DFT results

| crystal | space group | case | theory | remark | result | experimental value |
|---|---|---|---|---|---|---|
| Pd2S3 | Pmmn | - | vdW-DF-cx | - | average DOS within approximately ±0.2 eV of the Fermi level 0.141 states/eV per atom | - |
| MgCd4S5 | I-4 | - | PBEsol | - | elastic stiffness c13 54.57 GPa; elastic stiffness c33 73.89 GPa; elastic stiffness c44 26.19 GPa; Poisson's ratio (Voigt–Reuss–Hill average) 0.369 | - |
| wurtz-kesterite Ag2ZnSiS4 | - | - | M06-2X | - | calculated width of the largest electronic gap close to EF 5.571 eV; calculated HOMO-LUMO energy gap ΔEHL 5.571 eV | band gap 3.28 eV (monoclinic, direct) |
| CdAl4P4Se | R3m | neutral P vacancy (site 2 of 4), 40-atom cell, from the pure elements | r2SCAN | - | defect formation energy 4.56 eV | - |
| HfZrC(11-20) slab | P3m1 | d_slab = 8.2 Å | r²SCAN+SOC | - | work function φ 3.18 eV | - |
| TaS2H | R3m | neutral V_Ta center, 28-atom cell, chemical potentials of the pure elements | rev-vdW-DF2 | - | defect formation energy 9.08 eV | - |
| Sr2PdCuAs2 | Amm2 | - | PET-OMat-S (machine-learned potential) | - | cell volume per atom 23.6 Å³/atom | - |
| Nb3As2P(010) slab | Imm2 | d_slab = 5.1 Å | HSE06 | - | work function φ 4.69 eV | - |
| TaSn3S4Se4 | P2/m | Br_Se center (next to 3 Sn), 1 out of 8 | GAM | doubtful: it includes the strain energy of another functional's geometry | substitution energy E_sub -0.43 eV | - |
| La2Y2Ge2O | I4/mmm | B_O center, 1 out of 5 | HSE12 | doubtful: the average over energy may be far from the value at the Fermi level itself, and can even change the other way | average DOS within approximately ±0.4 eV of the Fermi level 0.500 states/eV per atom | - |
| YCo2In | Pmma | Ag_In center, 1 out of 8 | PBEsol | - | substitution energy E_sub 0.36 eV | - |
| LaNiGe(11-20) slab | P63/mmc | d_slab = 4.1 Å | r²SCAN+rVV10 | - | calculated VBM–CBM gap 0.00 eV | - |
| chalcopyrite magnesium germanium arsenide | - | Au_Mg center, 1 out of 8 | LDA | doubtful: it includes the strain energy of another functional's geometry | substitution energy E_sub 1.61 eV | - |
| Hf2TaGe6 | C222 | neutral Ge vacancy (next to 5 Ge, 4 Hf and 1 Ta), 36-atom cell | r2SCAN | - | average DOS within approximately ±0.4 eV of the Fermi level 0.355 states/eV per atom | - |
| ScCu2O4 | I41/a | neutral H_i center, 28-site supercell | r²SCAN+D3(BJ)-ATM | - | average DOS within approximately ±0.4 eV of the Fermi level 0.196 states/eV per atom; spin polarisation near the Fermi level 83.97 %; net μ_spin per cell 5 Bohr magnetons; maximum spin magnetic moment on a single atom 0.596 Bohr magnetons | - |
| Re2SSe2Te | P-1 | - | rVV10 | - | me* 1.39 m_0 | - |